DFT results

Q: What does PET-OMAD-S (machine-learned potential) give for orthorhombic CdSiAsP (I212121)?
A: The formation energy referenced to the I-42d phases of CdSiP2 and CdSiAs2 is 5.331 meV/atom.